bare TiC(100) versus amorphous HfO2 with 6.7 OH per nm², initial uptake of MoO2Cl2 after the inhibitor (dimethylamino)trimethylsilane (100 Pa; a full layer wherever it stays), precursor at 10 Pa / transition-state theory on rev-vdW-DF2//r²SCAN+rVV10 (no better than guessing on published processes) (remark: this method missed its lab check on sticking probabilities; first steps on ideal surfaces, not a film's selectivity; one patch of a glass that a learned potential made; this approach missed its lab check on selectivity) / log10 of the uptake rate on TiC(100) over that on HfO$_2$ at 250 °C: 5.0